Computed values

rutile SnO2, Al incorporated on the Sn sublattice complexed with Ta incorporated on the Sn sublattice, charge +1, spin 1/2, about Cs symmetry, nucleus: Sn with 6 O at 2.01 to 2.21 Å, 2.21 Å from the atom with the most spin by hybrid DFT (HSE06) (remark: the isotropic part lacks core polarization) -> principal ¹¹⁹Sn hyperfine value (smallest in size) 87.7 MHz, principal ¹¹⁹Sn hyperfine value (middle in size) 90.4 MHz, principal ¹¹⁹Sn hyperfine value (largest in size) 103 MHz